Simulation summary

monoclinic GaIn2P2As(010) slab (space group Cm, #8), 6.1 Å film | HSE | E_vac − E_CBM 4.4 eV
monoclinic ordered Mg0.25Zn0.75S0.25Te0.75 (space group Pm, #6), I_Te (next to 2 Mg and 2 Zn), 1 in 12 | HSE | calculated energy of the lowest unoccupied state relative to the highest occupied state 0.000 eV
tetragonal Al4Pd2LaSi (space group P4/nmm, #129), Cu_Si, 1 in 4 | r²SCAN | DOS within ~0.4 eV of EF 0.380 states/eV per atom
rhombohedral GdNaSe2(11-20) slab (space group R-3m, #166), 6.2 Å film | HSE | total magnetic moment per atom 1.8 Bohr magnetons per atom
trigonal SnPtLa (space group P31m, #157), Va_Pt^{0} (next to 3 La and 6 Sn), 27-atom cell, from the pure elements | DFT-LDA (remark: doubtful: it includes the strain energy of another functional's geometry) | formation energy E_f 2.4 eV
tetragonal CuAu2Ti (space group P4/mmm, #123), Pt_Au, 1 in 16 | GGA-PBEsol (remark: doubtful: the cells may differ in a second way, such as a distortion that only some of them made, so their differences needn't come from the stated change) | DOS within ~0.4 eV of EF 0.706 states/eV per atom | degree of spin polarisation around EF 16.00 % | net spin magnetic moment per cell 5.103 μB | largest on-site spin moment 0.592 μB
orthorhombic GeSi13 (space group Imm2, #44) | r²SCAN | calculated maximum gap around the Fermi energy 0.748 eV | calculated energy of the lowest unoccupied state relative to the highest occupied state 0.748 eV
cubic Al8Fe5 (space group I-43m, #217), Pd_Fe (12-fold site), 1 in 10 | SevenNet-0 (machine-learned potential) | energy of substitution -0.7 eV